At the HSE06 level, Pb4Se3Te in Pmmm shows a theoretical bandgap of 0.62 eV.
At the r2SCAN level, orthorhombic Sr2AuZn in Amm2 shows a theoretical bandgap of 0.00 eV.
According to HSE06, tetragonal CsCdTlF4 in I4mm (remark: without LO-TO splitting) has a highest optical phonon frequency at Γ of 373 cm⁻¹.
At the HSE06 level, monoclinic Ge6STe5 in C2/m shows a theoretical min. direct gap of 0.414 eV.
According to HSE06, cubic ScZrMn4 in F-43m has a D(E) averaged from about 0.2 eV below to about 0.2 eV above E_F of 0.380 states/eV per atom, a degree of spin polarisation around E_F of 64.51 % and a max. atomic spin moment m_s of 4.114 Bohr magnetons.
At the r2SCAN-L level, NbPtGa in F-43m shows a V/N of 18.4 Å3/atom.
At the MACE-MPA-0 (machine-learned potential) level, orthorhombic La2OSe2 in Ibam shows a lowest Γ-point phonon frequency excluding acoustic modes (imaginary reported as negative) of 78.39 cm⁻¹.
At the rVV10 level, monoclinic AuNO2F6 in P2/m (at 0.5 GPa) (remark: without LO-TO splitting) shows a highest optical phonon frequency at Γ of 2310 cm⁻¹.